Al1 Au1 Cu1 (space group I4mm) by DFT (r2SCAN) → absorption cross section per unit volume of a small sphere in water from 400 to 700 nm 17 μm²/μm³, absorption cross section per unit volume of a small sphere in water from 700 to 1350 nm 4.7 μm²/μm³
NaGeAsO5 (space group C2/c) by DFT (r2SCAN) → conduction-band effective mass normal to the (001) plane 0.37 mₑ, electron effective mass along [010] 0.38 mₑ, electron effective mass along the a axis 0.44 mₑ
Bi2 F12 Mg1 (space group P-1) by r²SCAN+rVV10 → modulus of rigidity (G) 19.8 GPa, elastic modulus (E) 48.0 GPa, ν 0.21, mass density 5.61 g/cm3, incompressibility K 27.0 GPa, A_U 0.63
V2MoMnB4 (space group Pmm2) by DFT (r2SCAN) → boron 2p occupation number per atom 2.6, occupied B 2p band center relative to the Fermi level -4.92 eV
CsBiCuBr6 (space group P1) by r²SCAN+U+rVV10 → energy above the convex hull 53 meV atom⁻¹, mass density 4.90 g/cm3, energy of formation including the spin-orbit interaction -0.917 eV per atom
Fe1 Ir1 Li3 O5 (space group P-1) by r²SCAN+U → formation energy from the elements -1.73 eV per atom
Ac1 Cs2 Np3 O12 (space group C2/m) by r²SCAN+U → formation energy from the elements -2.92 eV per atom
Cl8 Fe1 Tl5 (space group F-43m) by r²SCAN+U+rVV10 → energy above the convex hull 87 meV atom⁻¹, mass density 4.67 g/cm3, energy of formation including the spin-orbit interaction -1.008 eV per atom